First-principles data

SnGe3Si2N8 (Pm)
functional: r²SCAN
remark: doubtful
hole effective mass (harmonic mean over directions): 4.591 m₀